Computed values

compound, system, functional, remark, contribution of the assigned motion to the band [%]
a-SiO₂ (4.1 OH/nm²), "band of the bend of OH bonded to Si (mixed with the Si-O stretch of OH bonded to Si; one mode per cell) at the reacting site before the step O-H* + O-Hf(NEtMe)3* → (O)2Hf(NEtMe)2* + HNEtMe (earlier: Hf(NEtMe)4 binds at O-H and loses NEtMe as HNEtMe), 1.5 nm² cell", r2SCAN+rVV10, "one small patch, and a learned potential made the glass", 45
pristine Ru(0001), "band of the skeletal bend at C bonded to O, Ru and W (mixed with the skeletal bend at W bonded to four C and four Ru; the lower in wavenumber of 2 such; one mode per cell) at the reacting site after the step W(CO)5* → W(CO)4* + CO* (earlier: W(CO)6 dissociates at its bond to CO), 1.0 nm² cell", r2SCAN+rVV10, the product may have lower forms, 40